With HSE, we obtain for a Mg dopant on a Hf site adjacent to Li at an interstitial site (Mg_Hf–Li_i) in monoclinic hafnium dioxide (global-minimum configuration found for each charge state) (remark: not checked against measurements) an E_f(strained) − E_f(unstrained) for q = -1 at EF = E_VBM, hydrostatic ΔV/V0 = -1.5% of 44 meV, an E_f(strained) − E_f(unstrained) for q = -1 at EF = E_VBM, hydrostatic ΔV/V0 = +1.5% of -29 meV, a formation energy at -2% (001) biaxial strain relative to the unstrained crystal, charge state -1, Fermi level at the valence band maximum of 77 meV, a formation energy at +2% (001) biaxial strain relative to the unstrained crystal, charge state -1, Fermi level at the valence band maximum of -57 meV, a ΔE^f (q = -1, EF = Ev, σ ∥ [100], ε = -1%) of 60 meV and a ΔE^f (q = -1, EF = Ev, σ ∥ [100], ε = +1%) of -58 meV. Calculations on Au on Si's site next to Te on Si's site in diamond cubic Si (Fd-3m) (in its lowest form at each charge) with HSE yield a change in defect formation energy at -1.5% volumetric strain under hydrostatic deformation, charge state 0 of 150 meV, a change in defect formation energy at +1.5% volumetric strain under hydrostatic deformation, charge state 0 of -147 meV, a formation energy relative to the unstrained crystal at -2% biaxial strain in the (001) plane, most stable orientation, defect charge 0 of 154 meV, a formation energy relative to the unstrained crystal at +2% biaxial strain in the (001) plane, most stable orientation, defect charge 0 of -348 meV, a change in defect formation energy at -1% strain under uniaxial stress along [110] for charge state 0, most favorable orientation of 3 meV and a change in defect formation energy at +1% strain under uniaxial stress along [110] for charge state 0, most favorable orientation of -104 meV. Calculations on a substitutional Mg dopant adjacent to a substitutional S dopant (Mg_C–S_C) in cubic diamond (carbon) (global-minimum configuration found for each charge state) with HSE yield a change in defect formation energy at -1.5% volumetric strain under hydrostatic deformation, charge state 0 of 711 meV, a change in defect formation energy at +1.5% volumetric strain under hydrostatic deformation, charge state 0 of -699 meV, a formation energy relative to the unstrained crystal at -2% biaxial strain in the (001) plane, most stable orientation, defect charge 0 of 1663 meV, a formation energy relative to the unstrained crystal at +2% biaxial strain in the (001) plane, most stable orientation, defect charge 0 of -1647 meV, a change in defect formation energy at -1% strain under uniaxial stress along [110] for charge state 0, most favorable orientation of 290 meV and a change in defect formation energy at +1% strain under uniaxial stress along [110] for charge state 0, most favorable orientation of -530 meV. With HSE, we obtain for an Al dopant on a Sc site adjacent to a N dopant on an O site (Al_Sc–N_O) in C-type scandium(III) oxide (global-minimum configuration found for each charge state) (remark: the pair may not be bound; not checked against measurements) an E_f(strained) − E_f(unstrained) for q = -1 at EF = E_VBM, hydrostatic ΔV/V0 = -1.5% of -83 meV, an E_f(strained) − E_f(unstrained) for q = -1 at EF = E_VBM, hydrostatic ΔV/V0 = +1.5% of 76 meV, a strain-induced change in formation energy of the defect in charge state -1 with the Fermi level at the valence band maximum, most favourable orientation, (001) biaxial strain of -2% of -204 meV, a strain-induced change in formation energy of the defect in charge state -1 with the Fermi level at the valence band maximum, most favourable orientation, (001) biaxial strain of +2% of 9 meV, a formation energy at -1% strain under [110] uniaxial stress relative to the unstrained crystal, charge state -1, energetically most favourable orientation, Fermi level at the valence band maximum of -55 meV and a formation energy at +1% strain under [110] uniaxial stress relative to the unstrained crystal, charge state -1, energetically most favourable orientation, Fermi level at the valence band maximum of -14 meV. Calculations on a Pd dopant on a Ge site (Pd_Ge) in tetragonal germanium oxide (global-minimum configuration found for each charge state) with HSE (remark: the supercell may bias an open shell's anisotropy; not checked against measurements) yield an E_f(strained) − E_f(unstrained) for q = -1 at EF = E_VBM, hydrostatic ΔV/V0 = -1.5% of 214 meV, an E_f(strained) − E_f(unstrained) for q = -1 at EF = E_VBM, hydrostatic ΔV/V0 = +1.5% of -205 meV, a formation energy at -2% (001) biaxial strain relative to the unstrained crystal, charge state -1, Fermi level at the valence band maximum of 439 meV, a formation energy at +2% (001) biaxial strain relative to the unstrained crystal, charge state -1, Fermi level at the valence band maximum of -342 meV, a ΔE^f (q = -1, EF = Ev, σ ∥ [100], ε = -1%) of 58 meV and a ΔE^f (q = -1, EF = Ev, σ ∥ [100], ε = +1%) of -51 meV. With HSE, we obtain for an In dopant on a Ga site adjacent to an O vacancy defect (In_Ga–Vac_O) in beta-gallia (C2/m) (global-minimum configuration found for each charge state) (remark: the pair may not be bound; not checked against measurements) an E_f(strained) − E_f(unstrained) for q = +2 at EF = E_VBM, hydrostatic ΔV/V0 = -1.5% of 205 meV, an E_f(strained) − E_f(unstrained) for q = +2 at EF = E_VBM, hydrostatic ΔV/V0 = +1.5% of -213 meV, a formation energy at -2% (001) biaxial strain relative to the unstrained crystal, charge state +2, Fermi level at the valence band maximum of 251 meV, a formation energy at +2% (001) biaxial strain relative to the unstrained crystal, charge state +2, Fermi level at the valence band maximum of -164 meV, a ΔE^f (q = +2, EF = Ev, σ ∥ [100], ε = -1%) of -15 meV and a ΔE^f (q = +2, EF = Ev, σ ∥ [100], ε = +1%) of 10 meV. With HSE, we obtain for a Sc dopant on a Ga site (Sc_Ga) in zinc blende gallium(III) phosphide (global-minimum configuration found for each charge state) (remark: not checked against measurements) a change in defect formation energy at -1.5% volumetric strain under hydrostatic deformation, charge state 0 of 96 meV, a change in defect formation energy at +1.5% volumetric strain under hydrostatic deformation, charge state 0 of -93 meV, a change in defect formation energy at -2% biaxial strain in the (001) plane for charge state 0 of 129 meV, a change in defect formation energy at +2% biaxial strain in the (001) plane for charge state 0 of -156 meV, a strain-induced shift in formation energy for charge state q = 0, uniaxial stress along [110], ε = -1% of 32 meV and a strain-induced shift in formation energy for charge state q = 0, uniaxial stress along [110], ε = +1% of -38 meV. With HSE, we obtain for a P dopant on a Si site adjacent to a Si vacancy defect (P_Si–Vac_Si) in 3C-silicon carbide (F-43m) (global-minimum configuration found for each charge state) (remark: not checked against measurements) an E_f(strained) − E_f(unstrained) for q = -1 at EF = E_VBM, hydrostatic ΔV/V0 = -1.5% of -12 meV, an E_f(strained) − E_f(unstrained) for q = -1 at EF = E_VBM, hydrostatic ΔV/V0 = +1.5% of -2 meV, a strain-induced change in formation energy of the defect in charge state -1 with the Fermi level at the valence band maximum, most favourable orientation, (001) biaxial strain of -2% of -218 meV, a strain-induced change in formation energy of the defect in charge state -1 with the Fermi level at the valence band maximum, most favourable orientation, (001) biaxial strain of +2% of -280 meV, a formation energy at -1% strain under [110] uniaxial stress relative to the unstrained crystal, charge state -1, energetically most favourable orientation, Fermi level at the valence band maximum of -111 meV and a formation energy at +1% strain under [110] uniaxial stress relative to the unstrained crystal, charge state -1, energetically most favourable orientation, Fermi level at the valence band maximum of -99 meV. With HSE, we obtain for a B dopant on a Si site adjacent to a N-on-O antisite defect (B_Si–N_O) in sinoite (disilicon dinitride oxide) (global-minimum configuration found for each charge state) (remark: the supercell may bias an open shell's anisotropy; not checked against measurements) an E_f(strained) − E_f(unstrained) for q = -1 at EF = E_VBM, hydrostatic ΔV/V0 = -1.5% of -47 meV, an E_f(strained) − E_f(unstrained) for q = -1 at EF = E_VBM, hydrostatic ΔV/V0 = +1.5% of 64 meV, a formation energy at -2% (001) biaxial strain relative to the unstrained crystal, charge state -1, Fermi level at the valence band maximum of -12 meV, a formation energy at +2% (001) biaxial strain relative to the unstrained crystal, charge state -1, Fermi level at the valence band maximum of 137 meV, a ΔE^f (q = -1, EF = Ev, σ ∥ [100], ε = -1%) of 4 meV and a ΔE^f (q = -1, EF = Ev, σ ∥ [100], ε = +1%) of -5 meV.